Calculated properties

optB88-vdW on rev-vdW-DF2 geometries predicts that an ordered monolayer of the alcohol C10H5F17O (R-OH → RO* + H*, R = 1H,1H,2H,2H-perfluorodecyl, H* on a surface anion) on bare tetragonal SrTiO3(001), TiO2-ended (remark: not checked against measurements; a small difference, which magnifies errors) has a ΔE per added molecule (1.65 → 2.20 molecules/nm², ΔE < 0 favorable) of -1.5 eV and a ΔE per added molecule (2.20 → 3.30 molecules/nm², ΔE < 0 favorable) of -2.5 eV.
binary-encounter-Bethe (BEB) theory on G0W0 levels//ωB97X-D3(BJ) gives gaseous InBrI (name: bromoiodoindium) (remark: this method missed its lab check) a maximum total electron-impact ionization cross section of 14.3 Å².
r²SCAN predicts that polar orthorhombic (Pca21) HfO2 with Sc on 12.5% of the cation sites and Mo on 6.25% of the cation sites (stress-free, one quasi-random Hf26Sc4Mo2O64 cell, uniform polarization reversal with oxygen crossing the cation planes, through Pbcm) (remark: the same calculation in r2SCAN+rVV10 missed its lab check; real films switch at far lower fields) has an intrinsic coercive field from the maximum slope of the switching path, forward of 19.5 MV/cm and an intrinsic Ec from the steepest slope of the path (backward) of 19.4 MV/cm.
r²SCAN gives an O atom (bonded to 1 In, 1 Ga and 2 Zn; 3.83 Å from the defect) at interstitial H (charge -1; as a hydroxyl; nearest metals Ga at 2.6 Å, Ga at 2.7 Å, In at 2.9 Å, Ga at 3.0 Å and Ga at 3.4 Å) in amorphous InGaZnO4 (remark: such values missed their lab check; a learned potential made the glass; metals trap two of the electrons, and in HSE06 such forms are almost never as stable as charge +1; includes a lasting rearrangement of the glass) a ¹⁷O C_Q of 3.77 MHz and an electric field gradient asymmetry parameter of 0.78.
ωB97M-V/SMD//B3LYP-D4 gives the reaction of the F⁻ anion with Ti(OH)F₂–OTi(OH)₃ (model compound for TiO₂) that cleaves the Ti–O linkage in water (with 3 extra explicit water molecules and 1 M etchant, route where the new group first attaches to the metal) (remark: this method missed its lab check; the metal has fewer neighbors than in many solids, so may react far more easily than its film; the metal may hold too few waters; ωB97M-V's barriers on metals are below measured ones; forms with a further bridge, which can be much lower, were left out) an in vacuo electronic energy contribution to the free energy of activation at 25 °C of 30.0 kJ/mol, a continuum solvation term of the activation Gibbs energy ΔG‡ at 25 °C of 19.9 kJ/mol, a ZPE contribution to ΔG‡ at 25 °C of -11.6 kJ/mol, a thermal enthalpy contribution to ΔG‡ at 25 °C of -3.8 kJ/mol and an entropic contribution (−TΔS‡) to the Gibbs free energy of activation at 25 °C of 6.7 kJ/mol.
PBEsol ΔSCF on r²SCAN+rVV10 geometries gives a surface Ti atom (bonded to 5 O, and to F of the adsorbate; 0.8 Å below the adsorbate-free surface's top heavy atom) beside intact adsorbed CHF3 on bare anatase-phase TiO₂ (101) substrate (0.86 nm⁻² coverage) (remark: its lab check passed, but had no case like this; less sure for a transition metal in a compound) a XPS chemical shift of Ti 2p3/2 from the substrate component of -0.02 eV.
r²SCAN gives an In atom (bonded to 5 O; to 4 O without the defect; 3.63 Å from the defect) at an O vacancy (charge +2; the missing O was bonded to 2 In and 1 Zn; nearest metals In at 2.2 Å, In at 2.3 Å, Zn at 2.5 Å, Zn at 2.9 Å and Ga at 3.5 Å) in a-In–Ga–Zn–O with cation ratio In:Ga:Zn = 2:1:2 (remark: not checked against measurements; a learned potential made the glass; without the cell's charged background, about 0.2 eV higher per unit of positive charge; with the core hole its sign may differ) an In 1s binding energy shift in the initial-state approximation, relative to the In mean in the pristine film of -0.12 eV and a ΔEB(In 1s, initial state) with respect to the same site in the defect-free cell of 0.20 eV.
DD-PBE0 predicts that H interstitial in amorphous In-Ga-Zn-O (In:Ga:Zn = 3:1:2) (sample #3, 168 atoms) (remark: a learned potential made the glass; the activation energy is too high, to judge by measurements; corrected for the glass's own relaxation) has an Em (long-range, from the deepest site), q = +1 of 1.36 eV.
rev-vdW-DF2 gives SiMe3(NMe2) adsorbed on bare WC(0001), ending in W (coverage 1.14 per nm², intact) (remark: at best metastable, as a reacted form is lower in r2SCAN+rVV10) a min. d(N–W), adsorbate N to surface W of 2.45 Å.
r²SCAN gives an O atom (bonded to 2 In and 2 Zn; 3.27 Å from the defect) at an O vacancy holding one H (charge +1; as H on metal; the missing O was bonded to 2 In and 2 Zn; nearest metals In at 1.8 Å, In at 2.1 Å, Zn at 2.4 Å, Zn at 2.7 Å and Zn at 2.9 Å) in a-In–Ga–Zn–O with cation ratio In:Ga:Zn = 5:1:6 (remark: not checked against measurements; a learned potential made the glass; includes a lasting rearrangement of the glass; without the cell's charged background, about 0.2 eV higher per unit of positive charge; with the core hole its sign may differ) an O 1s binding energy shift in the initial-state approximation, relative to the O mean in the pristine film of 0.32 eV and a ΔEB(O 1s, initial state) with respect to the same site in the defect-free cell of 0.15 eV.
ωB97X-D3(BJ) gives gaseous Y(NMe2)3⁺ (doublet, cation of: tris(dimethylamido)yttrium) a zero-point energy of 6.614 eV.
GGA-PBEsol gives a single Ta atom adsorbed on Pt(111) at a biaxial strain of −3% (remark: not checked against measurements) a ΔE_hop, easy direction of 0.091 eV.
r²SCAN+rVV10 gives Ti(NMe2)4 adsorbed on GaN(0001), with OH on three in four of the top Ga atoms and H2O on the rest (not dissociated, surface concentration 0.95E14 cm-2) (remark: not checked against measurements; the slab has an unscreened polarization field; the surface is metastable, as it has a lower form; at best metastable, as a reacted form is lower in r2SCAN+rVV10) an adsorption energy (negative if bound) of -0.81 eV.
ωB97M-V/C-PCM//B3LYP-D4 predicts that the reaction HF + GeF₂(OH)(SiH₃) → GeF₃(OH) + SiH₄ in aqueous solution (purely implicit solvation in pure water, undissociated molecules at 1 M) (remark: checked against only a few measurements) has a reaction free energy at 25 °C of -11.9 kJ/mol.
r²SCAN with half a core hole predicts that an O atom (neighbours Zn at 1.94 Å (which has 4 O), Zn at 1.97 Å (4 O), In at 2.08 Å (5 O), Zn at 2.47 Å (5 O); 3.86 Å from the defect) at an O vacancy (charge +2; the missing O was bonded to 1 In and 3 Zn; nearest metals Zn at 1.9 Å, Zn at 2.1 Å, In at 2.5 Å, Zn at 2.6 Å and Zn at 3.1 Å) in amorphous In-Ga-Zn oxide (In:Ga:Zn = 2:1:3) (1 eV broadening, energy scale calibrated to ZnO's measured peak) (remark: not checked against measurements; a learned potential made the glass) has a maximum cross-section σ_max of the 1st of 2 O K-edge absorption peaks of 1.04 Mb and a maximum cross-section σ_max of O K-edge absorption peak 2 of 2 of 0.84 Mb.
harmonic transition-state theory on rev-vdW-DF2 gives the splitting of adsorbed SiH₂I₂ into adsorbed SiH₂I and one iodine adatom on Si-terminated NiSi₂(111) with silicon predeposited at an areal density of 15.6 atoms/nm² (surface cell area 1.15 nm²) (remark: this method missed its lab check on clean surfaces' barriers) a log10 of the forward rate coefficient in s⁻¹ at 200 °C of 8.7, a log10 of the forward rate coefficient in s⁻¹ at 300 °C of 9.4, a log10 of the forward rate coefficient in s⁻¹ at 400 °C of 9.8 and a log10 of the reaction probability per incident gas molecule at 300 °C of -3.4.
DD-PBE0 on HSE06 geometries predicts that a defect pair of the nitrogen self-interstitial and hafnium at the aluminum position in AlN (charge +1, spin 1/2, about C1 symmetry, nucleus: Al with 4 N at 1.80 to 1.86 Å, 1.8 Å from the atom with the most spin) (remark: the isotropic part lacks core polarization) has an isotropic ²⁷Al HFCC of -6.67 MHz and a b(²⁷Al) = (A∥ − A_iso)/2 of 2.03 MHz.
r²SCAN+rVV10 predicts that the reaction O-H* + O-SiH(NMe2)2* → (O)2SiH(NMe2)* + HNMe2 (later ligand exchange; following O-H* + SiH(NMe2)3 → O-SiH(NMe2)2* + HNMe2; the grafted Si is bonded to one O of the surface) on hydroxyl-terminated α-Al₂O₃(0001), 15.3 bridging OH per nm² (1.37 nm² surface cell) has a Bader charge of the reacting H atom at the transition state of 0.52 e, a Bader charge of the reacting Si atom at the transition state of 3.16 e and a Bader charge of the reacting N atom at the transition state of -1.32 e.
r²SCAN predicts that nickel at the coherent Rh(111)//Ru(0001) interphase boundary (replacing one Rh atom 1.1 Å from the interface, one solute per 0.75 nm², 1:1 commensurate surface cells, twist angle 0°, in-plane strains of -0.6% and -0.6% in Ru) (remark: not checked against measurements; an idealized interface, with no sites tried inside the Ru) has a segregation energy ΔE_seg from a bulk Rh substitutional site (negative if bound) of 0.12 eV.
r²SCAN with HSE06 band edges predicts that rhodium at the aluminum position in cubic Al₈SbAs₇ (F4̄3m, #216) (ordered alloy, 16e site, 3 As + 1 Sb neighbours at a mean 2.49 Å) has a ZPL position for electron capture by a center of charge +1 of 1.01 eV, a reorganization energy for electron capture by the q = +1 defect of 0.20 eV, an average phonon energy for electron capture in charge state +1 of 27 meV, a lower bound on the HR factor for electron capture at charge +1 of 7.6, a classical barrier for nonradiative electron capture in the +1 charge state of 0.79 eV and an emission linewidth at 300 K for electron capture by the +1 charge state of 0.25 eV.
LAK on r²SCAN geometries gives InAlP₂ (P-4m2) with Si replacing 6.25% of the P atoms, i.e. 1.4×10²¹ Si atoms per cm³ (ordered alloy, periodic dopants in charge state q = 0, undoped lattice parameters from r2SCAN, w/o SOC) (remark: the same calculation in HSE06 missed its lab check) a conductivity effective mass of the undoped host with the same number of holes in the rigid-band model of 0.733 m_0 and a bare plasma frequency ωp of the pristine host under rigid-band p-type doping to the same carrier density of 1.60 eV.
r²SCAN with semicore states gives a Zn atom (bonded to 5 O at 2.00 to 2.17 Å) in non-crystalline In-Zn oxide of metal composition In:Zn = 1:5 (defect-free, melt-quenched sample 3) (remark: such values missed their lab check; a learned potential made the glass) a C_Q(⁶⁷Zn) of 19.0 MHz.
r²SCAN+rVV10 predicts that the band of the rock of CH3 bonded to C (mixed with the skeletal bend at N bonded to two C and Hf; skeletal bend at Hf bonded to Ge and three N; the 3rd highest in wavenumber of 3 such; 2 modes per cell) at the reacting site after the step Ge-H* + Hf(NEtMe)4 → Ge-Hf(NEtMe)3* + HNEtMe on Ge(100)-(2×1), with one H on each dimer atom (1.3 nm² cell) (remark: the product may have lower forms) has an ω_harm (intensity-weighted mean) of 449 1/cm and a ν̃_harm with H replaced by ²H of 396 1/cm.
LDA gives Al₀.₆₇Sc₀.₃₃N (wurtzite), Zn content 2.08% and Ti content 2.08% of cation sites (zero external stress, single Al₃₀Sc₁₆TiZnN₄₈ SQS cell, concerted ferroelectric switching via layered hexagonal geometry) (remark: the same calculation in r2SCAN+rVV10 missed its lab check; real films switch at far lower fields) an intrinsic coercive field from the maximum slope of the switching path, forward of 7.0 MV/cm and an intrinsic Ec from the steepest slope of the path (backward) of 6.0 MV/cm.
LAK on r²SCAN geometries gives BN in the cubic F-43m structure with 3.12% of the B atoms replaced by Sn (2.7×10²¹ cm⁻³) (neutral dopants arranged periodically, fixed undoped r2SCAN cell, without spin-orbit interaction) (remark: not checked against measurements) a number of free electrons per dopant atom of 1.
r²SCAN predicts that an H atom (of a hydroxyl; nearest O at 0.991 and 1.76 Å; its O has Ga at 1.90 Å (which has 4 O), Zn at 2.19 Å (4 O), Zn at 2.41 Å (4 O)) at interstitial H (charge +1; as a hydroxyl; nearest metals Zn at 2.4 Å, Ga at 2.5 Å, Zn at 2.6 Å, Zn at 2.6 Å and Zn at 2.8 Å) in non-crystalline Ga-Zn oxide of metal composition Ga:Zn = 1:5 (remark: such values missed their lab check, which had only other elements; a learned potential made the glass; includes a lasting rearrangement of the glass) has an electric quadrupole coupling constant C_Q of the ²H nucleus of 0.220 MHz and an electric field gradient asymmetry parameter of 0.00.
r²SCAN ΔSCF on r²SCAN+rVV10 geometries gives a surface Al atom (bonded to 9 Al, and to O of the adsorbate; level with the adsorbate-free surface's top heavy atom; one of 2 alike) beside reacted H2O2 (split into H2O (on Al) and O (on Al)) on bare Al(111) surface (0.91 nm⁻² coverage) (remark: its lab check passed, but had no case like this; other products may be lower) an Al 2p3/2 core-level binding energy relative to EF (calibrated against one experimental peak) of 73.11 eV, a XPS chemical shift of Al 2p3/2 from the substrate component of 0.46 eV, an Al 2p3/2 initial-state shift vs. the substrate line of 0.36 eV and a final-state term of ΔEB(Al 2p3/2) relative to the substrate peak of 0.10 eV.
r²SCAN+rVV10 gives the reaction N-H* + Ge(OEt)4 → N-Ge(OEt)3* + EtOH (first ligand exchange) on (0001)-oriented beta-Si₃N₄ with surface concentrations of 6.0 NH₂/nm2 and 6.0 NH/nm2 (1.50 nm² supercell) a saddle-point distance R(H···O) of the bond formed in the reaction of 1.27 Å, a saddle-point distance R(Ge···N) of the bond formed in the reaction of 1.91 Å, a saddle-point distance R(N···H) of the bond broken in the reaction of 1.24 Å, a saddle-point distance R(Ge···O) of the bond broken in the reaction of 2.19 Å and a TS imaginary frequency (lower bound) of 931 1/cm.
r²SCAN molecular dynamics gives a PKA on the Ga sublattice of cubic GaP (F4̄3m, #216) (E_PKA = 17.2 eV, one run, T = 0 K, 144 atoms, CN = 4 (P), initial velocity along [-1 -0.72 0.65], 11° off the PKA→bonded neighbor vector, impact parameter b = 0.5 Å to P 2.3 Å ahead) a potential energy relative to the perfect crystal at 6.24 fs of 1.51 eV, a potential energy relative to the perfect crystal at 7.96 fs of 2.61 eV, a potential energy relative to the perfect crystal at 11.64 fs of 5.44 eV, a potential energy relative to the perfect crystal at 18.08 fs of 5.47 eV, a potential energy relative to the perfect crystal at 25.59 fs of 4.39 eV and a potential energy relative to the perfect crystal at 39.18 fs of 7.69 eV.
DD-r²SCAN gives a defect pair of a fluorine interstitial and zirconium at the silicon position in α-quartz SiO₂ (P3₂21, #154) (lowest-energy structure taken separately for each charge) (remark: not checked against measurements) an ε(-1/0) − Ev of 3.60 eV, a d(ET − EV)/dp, 0/-1 level of 114 meV/GPa and a pressure derivative of the (0/-1) level depth below the conduction-band minimum of 15 meV/GPa.
r²SCAN+rVV10 on rev-vdW-DF2 geometries predicts that an ordered monolayer of the amine C18H39N (R-NH2 → RNH2*, R = octadecyl) on pristine (010) surface of β-Ga₂O₃ (coverage 4.37 molecules nm⁻², 3 per surface cell) (remark: not checked against measurements; the uncoated surface has a lower, rebuilt form; includes a rearrangement of the surface) has a SAM formation energy per molecule vs the unfunctionalized surface and gas-phase precursor (negative if exothermic) of -3.13 eV.
PBEsol ΔSCF on r²SCAN+rVV10 geometries predicts that a surface Ti atom (bonded to H and 9 Ti, and to O of the adsorbate; 0.2 Å above the adsorbate-free surface's top heavy atom) beside reacted HCOOH (split into CHO2 (on Ti) and H (on Ti)) on bare Ti(0001) (coverage 0.84 per nm²) (remark: its lab check passed, but had no case like this; other products may be lower) has a Ti 2p3/2 core-level binding energy relative to EF (calibrated against one experimental peak) of 454.01 eV and a XPS chemical shift of Ti 2p3/2 from the substrate component of 0.28 eV.